formula	symmetry	case	method	result
tetragonal Ba$_{2}$VNbO$_{6}$	#123	uniaxial strain ε = -0.75% along [001]	MACE-MPA-0 (machine-learned potential)	volume 14 Å³/atom
monoclinic MnZnSb$_{2}$O$_{7}$	#5	-	PBE	lattice constant a 6.383 Å; lattice constant b 9.667 Å; lattice constant c 5.371 Å; density 4.792 g/cm³; mean distance to the nearest neighbour 1.960 Å; β of the conventional cell 95.65 °
Sr2TiNbO6	I4/m	+2% biaxial strain in the (001) plane	PBE	strain normal to the (001) plane -1.187 %
rhombohedral Bi$_{5}$Sb$_{3}$	#160	uniaxial strain ε = -1.6% along [11$\bar{2}$0]	r2SCAN+D4	energy relative to the unstrained cell 1.578 meV/atom; uniaxial stress, positive in tension -0.942 GPa